Q: What does BEEF-vdW give for spinel Lu2MnSe4?
A: The highest spin moment of any atom is 4.266 μB.

Q: What does r2SCAN meta-GGA give for a Ru substitutional on Ge (Ru_Ge) in post-perovskite magnesium metagermanate (1 in every 6 substituted) (remark: doubtful: differences from other cells or methods may come from unequal k-meshes, smearings or other settings)?
A: The highest spin moment of any atom is 1.245 μB.

Q: What does r²SCAN+rVV10 give for Ba1 F6 Os1 (No. 166)?
A: The highest spin moment of any atom is 1.202 μB.

Task: estimate the DFT (PBEsol) result for a neutral O monovacancy (V_O) (site 2 of 4) in Cu2 Mg1 O8 P2 (No. 5) (simulation box of 52 atoms).
Answer: highest spin moment of any atom 0.615 μB

Task: estimate the HSE06 hybrid DFT result for the Ca1 Cl6 Cs1 Mn1 (100) surface (No. 5) (thickness t = 10.4 Å).
Answer: highest spin moment of any atom 3.860 μB

Task: estimate the r2SCAN meta-GGA result for the Mn2 O8 W1 Zr1 (010) surface (No. 65) (thickness t = 7.0 Å) (remark: not the ground state).
Answer: highest spin moment of any atom 3.450 μB

Task: estimate the MS1 result for the As1 Np1 S1 (100) surface (No. 129) (thickness t = 5.7 Å).
Answer: highest spin moment of any atom 3.443 μB

Task: estimate the HSEsol result for a thin film exposing the (110) face of Al2 Ni1 Pt1 (thickness ≈ 8 Å, Fe substituted for the outermost Al).
Answer: highest spin moment of any atom 3.608 μB

Task: estimate the HISS result for Bi1 Co2 O6 (No. 162).
Answer: highest spin moment of any atom 0.239 μB

Task: estimate the PBEsol+U result for lanthanum iron garnet (La3Fe5O12).
Answer: highest spin moment of any atom 4.343 μB

Q: What does PBEsol+U give for the B2 Ba2 Co1 O6 (100) surface (No. 12) (thickness t = 12.5 Å) (remark: not the ground state)?
A: The highest spin moment of any atom is 2.756 μB.

Q: What does r²SCAN+rVV10 give for a Ta substitutional on Ca (Ta_Ca) in scheelite-type calcium molybdate (1 in every 4 substituted) (remark: doubtful: the result may have an error that comes from the set-up or the analysis)?
A: The highest spin moment of any atom is 0.593 μB.